First-principles data

| formula | space group | case | functional | remark | result |
|---|---|---|---|---|---|
| amorphous In-Ga-Zn oxide (In:Ga:Zn = 3:1:2) | - | O atom (bonded to 2 In and 2 Zn; to 3 In and 1 Zn without the defect; 2.13 Å from the defect) at an O vacancy holding one H (charge +1; as H on metal; the missing O was bonded to 2 In and 2 Zn; nearest metals Zn at 1.8 Å, In at 2.1 Å, In at 2.5 Å, Zn at 2.6 Å and In at 3.1 Å) | r2SCAN | not checked against measurements; a learned potential made the glass; without the cell's charged background, about 0.2 eV higher per unit of positive charge; with the core hole its sign may differ | ΔEB(O 1s, initial state) with respect to the pristine-film O average 0.45 eV; initial-state contribution to the O 1s binding energy shift, referenced to the same atom with no defect present 0.39 eV |
| P42/nmc tetragonal Hf0.5Zr0.5O2, Co on 9.38% of cation sites, compensating O vacancies on 4.69% of O sites | - | 0 GPa, Zr15Hf14Co3O61 quasirandom supercell, single configuration | r2SCAN | not checked against measurements | shortest lattice parameter of the pseudocubic cell 5.074 Å; bpc (apc ≤ bpc ≤ cpc) 5.082 Å; longest pseudocubic axis 5.168 Å |
| one cadmium atom on a suspended hexagonal BN single layer with one boron monovacancy | - | where the adatom comes to rest | r2SCAN+rVV10 | - | Bader partial charge of cadmium 1.13 e; m_Hirshfeld(Cd) 0.06 μ_B; total spin moment M_tot 1 μ_B; shortest Cd–N distance d_min 2.06 Å |
| two-atom system of uncharged Al and Pd in free space | - | lowest-energy state found, with respect to the isolated atoms | scalar-relativistic ωB97M-V | not checked against measurements | interaction energy at a separation of 0.5 Å 1133.8 eV; interaction energy at a separation of 0.6 Å 645.8 eV; interaction energy at a separation of 0.7 Å 391.0 eV; interaction energy at a separation of 0.8 Å 245.9 eV; interaction energy at a separation of 0.9 Å 156.2 eV; interaction energy at a separation of 1 Å 97.78 eV |
| amorphous In-Ga-Zn-O (In:Ga:Zn = 2:1:1) | - | Ga atom (neighbours O at 1.84, 1.85, 1.86, 2.08 and 2.11 Å; nearest metal Zn at 2.87 Å; 2.54 Å from the defect) at interstitial H (charge +1; as a hydroxyl; nearest metals Zn at 2.5 Å, Ga at 2.5 Å, In at 2.6 Å, Ga at 2.7 Å and In at 2.8 Å) | HSE06 on r2SCAN geometries | such values missed their lab check; a learned potential made the glass; the sign means little, as η is near 1 | ⁷¹Ga QCC (C_Q) 21.9 MHz; asymmetry parameter η of the electric field gradient tensor 0.97 |
| 3-layer MoS2 slab with the stacking sequence AbA BcB CaC | - | anion positions in capital letters, lowest atomic plane first | LDA | not checked against measurements | interlayer distance between the facing atomic planes of layers 1 and 2 from the bottom 2.890 Å; interlayer distance between the facing atomic planes of layers 2 and 3 from the bottom 2.891 Å |
| perovskite-type SrTiO3/BaTiO3 superlattice with (110) interfaces | - | layers 1 and 1 cation planes thick, respectively, unstressed cell, space group Pm | HSE06 on r2SCAN+rVV10 geometries | not checked against measurements | computed VBM–CBM gap 3.56 eV |
| Si | Fd-3m, #227 | Si-site Ga at the (111) ESF, net charge -1, measured from its energy on the bulk site | PBEsol on rescaled r2SCAN geometries (VASP) | not checked against measurements | site energy at 1.2 Å from the fault center (cubic stacking) -0.008 eV; E_seg (hexagonal stacking, 2.0 Å from the fault midplane) -0.024 eV; E_seg (hexagonal stacking, 4.3 Å from the fault midplane) -0.025 eV |
| reaction HCl* → Cl* + H* on Co/Si-terminated CoSi(100) precovered with 8.5 Cl per nm² | - | supercell area of 1.17 nm² | RPBE//rev-vdW-DF2 | not checked against measurements; the surface itself rearranges; the layer rearranges into a higher form than its reference, and a lower one may exist | ΔE of reaction with adsorbates at infinite separation 0.99 eV |
| gas-phase reaction NbBr → Nb + Br | - | - | a collision-limit estimate on r2SCAN-D4//PBE0-D3(BJ) | not checked against measurements; spin-orbit coupling is treated only roughly | log₁₀ of the upper-bound high-pressure-limit rate coefficient in s⁻¹ at 200 °C -26.6; log₁₀ of the upper-bound high-pressure-limit rate coefficient in s⁻¹ at 300 °C -19.5; log₁₀ of the upper-bound high-pressure-limit rate coefficient in s⁻¹ at 400 °C -14.4 |
| bare α-Al2O3 (0001) substrate | - | Ga atom (in C4H10Ga; bonded to 2 C, and to 2 O of the surface) of reacted GaEt3 (split into C4H10Ga (on Al and O) and C2H5 (on Al)), areal coverage of 0.73 per square nanometer | PBEsol ΔSCF on r2SCAN+rVV10 geometries | not checked against measurements; other products may be lower | core-level Ga 2p3/2 binding-energy shift (relative to Ga bonded to 3 C in gaseous GaEt3) 0.20 eV |
| CH3C(CH)O* → CH3C(C)O* + H* on Mo(321) | - | - | harmonic transition-state theory on optB88-vdW//rev-vdW-DF2 | the same calculation in rev-vdW-DF2 missed its lab check on barriers | 200 °C forward rate constant, log10(k/s⁻¹) 9.7; 300 °C forward rate constant, log10(k/s⁻¹) 10.3; 400 °C forward rate constant, log10(k/s⁻¹) 10.7; log10 of the reverse rate constant in s⁻¹ at 300 °C, per site at unit coverages 3.6 |
| amorphous In-Ga-Zn-O (In:Ga:Zn = 5:1:6) | - | In atom (bonded to 6 O; to 5 O without the defect; 3.36 Å from the defect) at interstitial H (charge -1; as H on metal; nearest metals Zn at 1.6 Å, In at 2.0 Å, Zn at 3.0 Å, Ga at 3.1 Å and Zn at 3.2 Å) | LAK on r2SCAN geometries | such values missed their lab check, which had only other elements; a learned potential made the glass; usually not the lowest form at this charge | C_Q (e²qQ/h) of ¹¹⁵In 142 MHz |
| the reaction Al(CH3)2Cl2* + TiCl3* → Ti(CH3)Cl3* + Al(CH3)Cl2* on Al-terminated γ-TiAl(110) | - | - | r2SCAN+rVV10//rev-vdW-DF2 | this method puts whole depositions too far uphill; the energy of spin polarization is rev-vdW-DF2's; the slab's lower magnetic state isn't used | ΔE of reaction with adsorbates at infinite separation -0.81 eV |
| dissociative electron ionisation of an isolated CoCl2(PH3) molecule giving neutral CoCl(PH3), Cl⁺ and 2 outgoing electrons | - | - | CCSD(T)//ωB97X-D3(BJ) | not checked against measurements | thermochemical threshold at 0 K 16.34 eV |
| rearranged form of fluorinated rutile TiO2(110), with terminal F and bridging F, after replacing 5.2 O per nm² by 2 F each | - | reaction O(surface) + 2 HF(g) → 2 F(surface) + H2O(g), 1.15 nm² cell | r2SCAN+rVV10 | not checked against measurements; a rebuilt layer, which a real surface needn't reach; sensitive to the slab's thickness | mean reaction energy between zero coverage and this coverage -0.99 eV; mean ΔE_rxn from 3.5 nm⁻² up to this coverage -1.01 eV |
| 6-atom In cluster on α-SiO2(101) (cristobalite) with a surface F density of 4.9 nm⁻² | - | no reaction with the surface | PBEsol | the same calculation in r2SCAN+rVV10 missed its lab check; the program warned about an electronic state; the flat form isn't level | energy of the heaped or upright form less the flat-lying form -0.35 eV |
| bare Cu(111) | - | reaction toluidine → C7H8N* + H* (by C-H scission; toluidine = p-toluidine), 0.88 nm² cell, gas at 10 Pa | transition-state theory on rev-vdW-DF2//r2SCAN+rVV10 | this method missed its lab check on sticking probabilities; assumes that the H is carried off | log10(net TOF / s⁻¹) at 150 °C, without competing reactions -4.7; log10(net TOF / s⁻¹) at 250 °C, without competing reactions -4.0; log10(net TOF / s⁻¹) at 350 °C, without competing reactions -3.5; log10(net TOF / s⁻¹) at 450 °C, without competing reactions -3.1 |
| CH3C(CH2)CH2* → CH3C(CH)CH2* + H* on W(110) | - | - | RPBE//rev-vdW-DF2 | - | forward activation barrier from the adsorbed reactant 0.43 eV |
| bcc Mg | - | - | r2SCAN | the lattice has imaginary phonons at 295 K in one or more functionals | unit cell dimension a 3.5573 Å |
| lanthanum-doped wurtzite GaN (33.3% of cation sites) | - | (0001) film, equibiaxial strain -1%, one SQS realization (Ga32La16N48), single polarization domain | r2SCAN+rVV10 | - | clamped-ion piezoelectric stress constant e33 -1.05 C m⁻²; e33^int 1.71 C m⁻²; clamped-ion elastic constant C33 315 GPa |
| Cu(OH) + OH dissociation channel of the isolated Cu(OH)2 molecule | - | - | CCSD(T)//ωB97X-D3(BJ) | not checked against measurements | ΔE_diss(0 K) 2.93 eV |
| two-atom system of uncharged As and Ir in free space | - | lowest-energy state found, zero impact parameter, as a function of c.m. collision energy | scalar-relativistic Hartree-Fock | not checked against measurements | classical turning point at 1000 eV 0.677 Å; classical turning point at 3000 eV 0.501 Å |
| GaAs (F-43m) with Cd on 3.12% of the Ga sites (6.9×10²⁰ cm⁻³) | - | periodic array of neutral dopants, at the undoped r2SCAN lattice, no spin-orbit coupling | HSE06 on r2SCAN geometries | not checked against measurements | carrier group velocity at the Fermi surface divided by that of the pristine host band, corrected for the array's zone folding 0.99; unfolded spectral weight at the Fermi wave vector kF 88 %; proportion of the band's wavefunction weight on Cd sites at E = EF 3.5 %; host band weight on the substitution site before doping (at the Fermi surface) 0.9 % |
| two-atom system of uncharged Ar and Sb in free space | - | lowest-energy state found, with respect to the isolated atoms | scalar-relativistic ωB97M-V | not checked against measurements | interaction energy at a separation of 0.25 Å 9559.0 eV; interaction energy at a separation of 0.3 Å 6368.9 eV; interaction energy at a separation of 0.35 Å 4304.0 eV; interaction energy at a separation of 0.4 Å 3025.6 eV; interaction energy at a separation of 0.45 Å 2201.3 eV; interaction energy at a separation of 0.5 Å 1650.3 eV |
| GaN | P63mc | I1 stacking fault on (0001), under 2% compressive biaxial strain in the plane, repeated every 50 Å | TASK on r2SCAN geometries | not checked against measurements | computed decrease in band gap 0.022 eV; ΔEv relative to the perfect crystal 0.009 eV; conduction band minimum relative to that of the pristine bulk -0.013 eV |
| the reaction MoNCl3* + H* → MoNCl2* + HCl* on Mo/N-terminated β-Mo2N(001) | - | - | optB88-vdW//rev-vdW-DF2 | this method puts whole depositions too far uphill | ΔE of reaction with adsorbates at infinite separation 2.11 eV |
| the Σ11 (441)/(-2-25)[1-10] asymmetric tilt grain boundary in CsCl-type RhAl | - | - | RPBE | not checked against measurements | σGB (grain boundary energy) 1.372 J/m² |
| a-Si3N4 with 4.3 F/nm² and 4.3 NH/nm² | - | reaction Hf(NMe2)4 → Hf(NMe2)3* + NMe2* (opening one of the surface's Si-N bonds; Hf(NMe2)4 = tetrakis(dimethylamido)hafnium), surface cell area 1.16 nm² | r2SCAN+rVV10 | this method missed its lab check on barriers; crowded by its periodic images; its edge-sharing tetrahedra may be unusually reactive; one patch of a glass that a learned potential made; the saddle may be that of another motion; the slab has a lower form | activation barrier from the adsorbed state 0.43 eV; transition-state energy referenced to the reactants at infinite separation -0.96 eV |
| low-density amorphous InGaZnO4 (5.53 g/cm³) | - | Ga atom (bonded to 4 O; 2.84 Å from the defect) at interstitial H (charge +1; as a hydroxyl; nearest metals Ga at 2.4 Å, Ga at 2.5 Å, In at 2.7 Å, Ga at 2.8 Å and In at 3.5 Å) | HSE06 on r2SCAN geometries | such values missed their lab check; a learned potential made the glass | ⁷¹Ga QCC (C_Q) -18.8 MHz |
| gaseous IrI3 | - | name: iridium triiodide | binary-encounter-Bethe (BEB) theory on Hartree-Fock orbitals with an ωB97M-V threshold | not checked against measurements; its ionization threshold is unsure; Hartree-Fock's electronic state may differ from DFT's; a ground state's spin is unsure | electron-impact ionization rate constant (Maxwellian EEDF, Te = 2 eV) 1.3e-15 m³/s; electron-impact ionization rate constant (Maxwellian EEDF, Te = 3 eV) 8.6e-15 m³/s; electron-impact ionization rate constant (Maxwellian EEDF, Te = 5 eV) 4.5e-14 m³/s; electron-impact ionization rate constant (Maxwellian EEDF, Te = 10 eV) 1.9e-13 m³/s |
| gas-phase reaction SiMe3(tBu) → SiHMe3 + Me2C=CH2 | - | - | ωB97M-V//PBE0-D3(BJ) | not checked against measurements | one-step enthalpic barrier at 298 K 378.3 kJ/mol; Gibbs free energy of activation at 298 K and 1 bar (one step) 376 kJ/mol; Gibbs free energy of activation at 500 K and 1 bar (one step) 375 kJ/mol; Gibbs free energy of activation at 700 K and 1 bar (one step) 375 kJ/mol |